DFT results

## zinc monouranate (ZnUO4) (space group #65)
DFT-r2SCAN results
average volume per atom: 13 A^3/atom